Q: What does PET-OMat-S (machine-learned potential) give for Pb_Bi (site 2 of 3) in Bi4 La2 Rh1 [P-4m2, #115] (sublattice concentration 1/16)?
A: The substitutional energy is 0.2 eV.

Task: estimate the DFT (PBEsol) result for In2 La2 O1 Sc2 [I4/mmm, #139].
Answer: density of electronic states g(E) within roughly 0.4 eV on either side of the Fermi level 0.690 states/eV per atom